Within DFT-r2SCAN, Li3Sc3TcO8 [R-3m] is found to have an energy above the convex hull of 76 meV/atom, an atomisation energy per atom of 5.94 eV/atom and a ρ of 3.92 g cm⁻³.